Calculated properties

r2SCAN meta-GGA run on Ni6ZnGe in P4/mmm (remark: doubtful: it includes the strain energy of another functional's geometry) finished: energy of mixing from Ni3Ge and Ni3Zn in the Pm-3m structure = -0.705 meV/atom